Simulation summary

HSE06 gives a (001)-oriented film of BrRb (≈10 Å thick, Rb → Cs substitution at the outermost Rb sites) a calculated band-gap energy of 5.27 eV.
In the lab, MnNaP (P4/nmm) shows a = 4.086, c = 6.884 Å (neutron powder diffraction) and a density of 3.13 g/cm³ (Cu2Sb type, measured density). PBE predicts that MnNaP (P4/nmm) has a unit-cell edge length a of 3.755 angstrom, a c-axis lattice parameter of 7.083 angstrom, a density ρ of 3.621 g/cm^3, an average nearest-neighbor distance ⟨d$_{NN}$⟩ of 2.502 angstrom and a smallest interatomic separation of 2.300 angstrom.
PET-OMat-S (machine-learned potential) predicts that a neutral Li interstitial in WMo3S8 (P-6m2) (48-atom cell, from the pure elements) (remark: doubtful: it includes the strain energy of another functional's geometry) has an energy of formation of -1.12 eV.
MACE-MPA-0 (machine-learned potential) predicts that the Ga$_5$InP$_6$ (010) surface (Cm) (5.8 Å slab) has a γ$_{surf}$ of 0.69 J m-2.
PBE predicts that a neutral tellurium-site vacancy in wurtzite MgTe (P6$_3$mc) (36-site supercell) has an average nearest-neighbor outward relaxation at the defect site of -0.358 angstrom and a displacement d$_{max}$ of the most displaced host atom of 0.565 angstrom.
PBEsol predicts that an indium atom occupying a germanium lattice site in GeLiO$_5$Ta (C2/c) (1-in-4 replacement) has a net spin magnetic moment per cell of 1 μ_B and a largest single-site spin moment (m$_{max}$) of 0.132 μ_B.
PBEsol predicts that a neutral chlorine-site vacancy (5-fold site) in Suzuki-type Cl$_8$Li$_6$Mg (30-site supercell) has an average nearest-neighbor outward relaxation at the defect site of -0.006 angstrom and a displacement d$_{max}$ of the most displaced host atom of 0.154 angstrom.
PBEsol gives a carbon atom occupying a nitrogen lattice site (next to 3 Hf) in Ge$_3$Hf$_3$N$_8$ (R3) (C doping level: 12.5%) a calculated energy of the lowest unoccupied state relative to the highest occupied state of 0.000 eV.
PBEsol predicts that the CoFe$_2$Ni (110) surface (Pmmm) (6.1 Å slab) has a γ$_{surf}$ of 2.51 J m-2.
revPBE gives the Al$_4$NbTi (010) surface (Amm2) (5.9 Å slab) (remark: doubtful: it includes the strain energy of another functional's geometry) a γ$_{surf}$ of 1.90 J m-2.
LDA predicts that the Pb$_2$Pd (101) surface (I4/mcm) (6.8 Å slab) (remark: doubtful) has a density of electronic states g(E) within roughly 0.2 eV on either side of the Fermi level of 0.694 states/eV per atom.
LDA predicts that a neutral nitrogen-site vacancy (site 2 of 8) in HfN$_4$Si$_2$ (Pm) (28-site supercell) (remark: doubtful) has a calculated maximum gap around the Fermi energy of 0.820 eV.
r2SCAN gives the Cl$_3$CrCs (100) surface (C2/m) (6.2 Å slab) (remark: not the ground state) a largest single-site spin moment (m$_{max}$) of 3.750 μ_B.
PBEsol gives MoNi (P4/mmm) a Debye temperature from elastic wave velocities of 453.7 K.
r2SCAN gives a (110) film of NiW (about 9 Å thick, with Pt for the outermost W) a work function Φ of 4.94 eV.
RPBE predicts that the (100) surface of rutile GeO2 (P42/mnm) (4.4 Å film) has an E$_{vac}$ − E$_{VBM}$ of 8.44 eV.